cubic AlNi in Pm-3m, isotropic in-plane tensile strain, (111) orientation, out-of-plane lattice spacing optimized
functional: r2SCAN
separation of the nickel–aluminum neighbours most extended by the load when biaxially strained by 0%: 2.477 angstrom
separation of the nickel–aluminum neighbours most extended by the load when biaxially strained by 0.8%: 2.494 angstrom
separation of the nickel–aluminum neighbours most extended by the load when biaxially strained by 2%: 2.519 angstrom
separation of the nickel–aluminum neighbours most extended by the load when biaxially strained by 4%: 2.561 angstrom
separation of the nickel–aluminum neighbours most extended by the load when biaxially strained by 6%: 2.604 angstrom
separation of the nickel–aluminum neighbours most extended by the load when biaxially strained by 8%: 2.647 angstrom